Calculated properties

We ran PBE on a (0001) film of Cu3Sn (about 9 Å thick) and found that its DOS near EF (about ±0.2 eV) is 0.283 states/eV per atom.

We ran r²SCAN on BiSbV3 in #166 and found that its volume per atom is 18.3 Å³/atom.

When a (11-20) slab of CdHgS2 in #156 (4.2 Å film) is calculated with PBEsol, the conduction band minimum below the vacuum level is 4.00 eV.

We ran PBEsol0 on Fe substituting for Mg (site 2 of 2) in Mg3CdO4 in P4/mmm (under -2% of biaxial strain in the (001) plane, 1 in 12) and found that its computed energy separation between the highest filled and lowest empty states is 2.749 eV, its total spin moment per cell is 4 μ_B and its highest spin magnetic moment among all atomic sites is 3.665 μ_B.

When a sheet of Pt2PBr in R3m (2 layers) is calculated with PBE+rVV10L (remark: doubtful), the conduction band minimum below the vacuum level is 5.38 eV.

We ran PBEsol on a (110) slab of AuLi3 in #225 (11.0 Å film) and found that its work function Φ is 3.31 eV.

We ran PBE on the (10-10) surface of Rb2SnF6 in P-3m1 (16.1 Å film) and found that its conduction band minimum below the vacuum level is 2.28 eV.

We ran PBE on the (100) surface of Ru2GaP in P21 (14.3 Å film) and found that its γ_surf is 1.90 J/m^2.

We ran PBE on a (010) slab of MgO2Zn in #12 (6.1 Å film) and found that its mean nearest-neighbour (NN) spacing is 2.006 Å, its height difference between the highest and lowest nuclei in the film is 4.830 Å and its minimum nearest-neighbour distance is 1.970 Å.

We ran optB88-vdW on substitutional N on the O site (site 1 of 9) in rhombohedral alite (C3S) (1 in 15) (remark: doubtful: it includes the strain energy of another functional's geometry) and found that its substitution energy E_sub is 5.62 eV.

We ran MACE-MPA-0 (machine-learned potential) on Bi3PdPt3Sb5 in #1 and found that its volume per atom is 24.7 Å³/atom.

We ran PW91 on a (010) slab of α-zirconium monosilicide (7.5 Å film) (remark: doubtful: it includes the strain energy of another functional's geometry) and found that its γ_surf is 1.78 J/m^2.

We ran LDA on a (110) slab of chalcopyrite copper indium selenide (8.2 Å film) and found that its computed minimum direct band gap is 0.623 eV. As measured, bulk CuInSe2 (chalcopyrite, I-42d) has a band gap of 1.02 eV (approximate).

When a (11-20) slab of AlGaP2 in #156 (9.7 Å film) is calculated with HSE06@PBE, the ionization energy is 6.07 eV.

When substitutional S on the F site in BaCaCl2F2 in #99 (1 in 8) is calculated with LDA, the substitution energy E_sub is 5.97 eV.

We ran LDA on a neutral As vacancy in rock-salt aluminium arsenide (54-atom cell, Al-rich) (remark: doubtful: it includes the strain energy of another functional's geometry) and found that its E_form is 0.61 eV.